DFT results

Formula & Symmetry & Case & Functional & Remark & Result \\
\hline
amorphous InGaZnO4 (cooled at 3 K/ps) & - & O atom (of a hydroxyl; neighbours Ga at 1.98 Å (which has 5 O), Ga at 2.04 Å (5 O), Zn at 2.40 Å (5 O); H at 0.963 Å; 0.96 Å from the defect) at interstitial H (charge -1; as a hydroxyl; nearest metals Ga at 2.6 Å, Ga at 2.6 Å, Zn at 3.1 Å, Zn at 3.1 Å and Zn at 3.2 Å) & r2SCAN ΔSCF & a learned potential made the glass; metals trap two of the electrons, and in HSE06 such forms are almost never as stable as charge +1; includes a lasting rearrangement of the glass; without the cell's charged background, about 0.2 eV higher per unit of positive charge & E_B(O 1s) − ⟨E_B(O 1s, defect-free film)⟩ 1.63 eV \\
alpha-Al2O3 & R-3c & Ge on Al's site next to interstitial H, charge 0, atom: O with 3 Al at 1.83 to 1.95 Å and 1 Ge at 2.02 Å, 2.0 Å from the defect & r2SCAN ΔSCF & such values missed their lab check & O 1s core-level shift relative to the perfect crystal -0.55 eV; O 1s initial-state CLS vs. defect-free bulk -0.26 eV; final-state relaxation contribution to the O 1s BE shift from the perfect-lattice value -0.29 eV \\
pristine NiAl (110) facet & - & O atom (bonded to C; one of 4 alike) of intact adsorbed Cr(CO)6, areal coverage of 1.08 per square nanometer & r2SCAN ΔSCF on r2SCAN+rVV10 geometries & not checked against measurements; at best metastable, as a reacted form is lower; a charge-transfer final state, so the main line may lie higher & ΔE_B(O 1s) relative to C-bonded O in Cr(CO)6 gas with the surface's pre-adsorption work function added -2.00 eV; final-state effect on the O 1s core-electron binding energy shift from O bonded to C in gaseous Cr(CO)6, with energy scales aligned by adding the adsorbate-free surface's work function -2.12 eV \\
a-In–Ga–Zn–O with cation ratio In:Ga:Zn = 1:4:1 & - & O atom (of those within 4 Å) whose 1s level changes most at interstitial H (charge -1) & r2SCAN ΔSCF & not checked against measurements; a learned potential made the glass; without the cell's charged background, about 0.2 eV higher per unit of positive charge; some sites include a lasting rearrangement of the glass; most sites probably have a lower form & site-averaged O 1s CLS (8 sites, site BE minus mean O BE in the defect-free film) -0.50 eV; lowest of 8 site-resolved oxygen 1s binding-energy shifts, with the oxygen mean in the defect-free film taken as zero -1.05 eV; XPS binding-energy shift of O 1s from the oxygen average in the defect-free film (highest value among 8 sites) 0.29 eV \\
a-In–Ga–Zn–O with cation ratio In:Ga:Zn = 2:1:1 & - & O atom (neighbours Ga at 2.01 Å (which has 5 O), In at 2.03 Å (4 O), In at 2.27 Å (5 O), In at 2.27 Å (5 O); 2.59 Å from the defect) at an O vacancy (charge 0; the missing O was bonded to 4 In; nearest metals In at 1.7 Å, In at 1.9 Å, In at 2.4 Å, In at 2.7 Å and In at 3.6 Å) & LAK ΔSCF on r2SCAN geometries & not checked against measurements; a learned potential made the glass & E_B(O 1s) − ⟨E_B(O 1s, defect-free film)⟩ 0.44 eV \\
amorphous indium gallium oxide with an atomic In:Ga ratio of 1:1 & - & O atom (neighbours Ga at 1.90 Å (which has 4 O), Ga at 1.92 Å (5 O), In at 2.07 Å (5 O)), quenched sample no. 1, free of defects & HSE06 ΔSCF on r2SCAN geometries & not checked against measurements; a learned potential made the glass & E_B(O 1s) − ⟨E_B(O 1s, defect-free film)⟩ -0.01 eV \\
pristine MgO (100) facet & - & O atom (bonded to H and C, and to Mg of the surface) of intact adsorbed HCOOH, areal coverage of 0.71 per square nanometer & PBEsol ΔSCF on r2SCAN+rVV10 geometries & not checked against measurements; at best metastable, as a reacted form is lower & O 1s binding energy shift relative to O bonded to H and C in gas-phase HCOOH -3.54 eV \\
alpha-quartz silicon dioxide & P3221, trigonal & Sn(Si)–V(O) complex, charge 0, atom: O with 1 Si at 1.60 Å and 1 Sn at 1.97 Å, 2.0 Å from the defect & HSE06 ΔSCF on r2SCAN geometries & such values missed their lab check & O 1s core-level shift relative to the perfect crystal -1.27 eV \\
hydroxylated monoclinic HfO2(-111), with 2.3 terminal OH and 2.3 bridging OH per nm² & - & O atom (bonded to C) of intact adsorbed CO, coverage 0.76 per nm² & PBEsol ΔSCF on r2SCAN+rVV10 geometries & not checked against measurements; less sure, as electrons probably drifted into a level that the hole pulls down & O 1s core-electron binding energy shift (ΔCEBE) relative to O bound to C in an isolated CO molecule -2.42 eV \\
a-In–Ga–Zn–O with cation ratio In:Ga:Zn = 4:1:1 & - & O atom (neighbours Ga at 1.80 Å (which has 4 O), In at 2.13 Å (6 O), In at 2.14 Å (6 O)), quenched sample no. 4, free of defects & HSE06 ΔSCF on r2SCAN geometries & not checked against measurements; a learned potential made the glass & E_B(O 1s) − ⟨E_B(O 1s, defect-free film)⟩ 0.17 eV \\
TiN(001)/HfO2(010)/TiN(001) heterostructure with HfO2 in the monoclinic phase & - & O atom (bonded to 3 Hf at 2.02 to 2.09 Å; 2.5 Å from the defect's centre; 4.3 Å into the monoclinic HfO2(010) from the electrode's outer plane) at interstitial O (2.1 Å into the monoclinic HfO2(010) from the electrode's outer plane) in a stack & PBEsol ΔSCF on r2SCAN geometries & atoms' shifts narrowly missed their lab check; one small model of the interface; the stack has a lower, rebuilt form; includes a wider rearrangement of the stack; atoms move off their sites & defect-induced shift in the O 1s binding energy of the same atom -0.80 eV; contribution of initial-state effects to the oxygen 1s XPS shift compared with the same atom without the defect -1.12 eV; screening part of the defect-induced O 1s core-level shift (same atom, with vs. without the defect) 0.32 eV \\
Si(001)–Si4O5N2 interface & - & O atom (bonded to 2 Si at 1.62 to 1.64 Å with an angle of 123°; 0.4 Å from the defect's centre; 1.4 Å into the amorphous Si4O5N2 from the interface) at an N vacancy (charge 0; spin moment 1 μB; 1.0 Å into the amorphous Si4O5N2 from the interface) in a stack & r2SCAN ΔSCF on HSE06 geometries & atoms' shifts narrowly missed their lab check; one small model of the interface; the mean of any spin-split line; atoms move off their sites & E_B − ⟨E_B⟩ for O 1s (average taken inside the amorphous Si4O5N2 without the defect) -0.35 eV \\
amorphous In-Ga-Zn oxide (In:Ga:Zn = 4:2:3) & - & O atom (neighbours Zn at 1.93 Å (which has 4 O), Zn at 1.99 Å (4 O), Zn at 2.00 Å (4 O), In at 2.14 Å (5 O); 2.71 Å from the defect) at interstitial H (charge -1; as H on metal; nearest metals Zn at 1.8 Å, In at 1.9 Å, Zn at 3.0 Å, Zn at 3.1 Å and In at 3.2 Å) & LAK ΔSCF on r2SCAN geometries & not checked against measurements; a learned potential made the glass; usually not the lowest form at this charge; without the cell's charged background, about 0.2 eV higher per unit of positive charge & E_B(O 1s) − ⟨E_B(O 1s, defect-free film)⟩ -0.06 eV \\